First-principles data

compound  case  theory  remark  result
Fe substituting for Ga near the a-SiO₂/a-InGaZnO₄ interface  d_int = 2.6 Å (in a-InGaZnO₄, from interface #1)  r2SCAN meta-GGA  one site in one model; the glass itself may hold the carrier  transition level above valence band of amorphous InGaZnO4 (+1/0) 0.46 eV
C substituting for O near the a-HfO₂/a-InGaZnO₄ interface  d_int = 0.9 Å (in a-InGaZnO₄, from interface #1)  HSE06 hybrid DFT  one site in one model; a metastable level; the glass itself may hold the carrier; includes a wider rearrangement of the stack; this method missed its lab check  transition level above valence band of amorphous InGaZnO4 (+3/+2) 2.55 eV
C on O's site with added H near the interface of amorphous Al2O3 on amorphous InGaZnO4  6.3 Å into the amorphous InGaZnO4 from interface 2  TASK  one site in one model; a metastable level in HSE06; the passivant doesn't stay bonded at the defect; includes a wider rearrangement of the stack; the same calculation in HSE06 missed its lab check  transition level above valence band of amorphous InGaZnO4 (+4/+3) 1.14 eV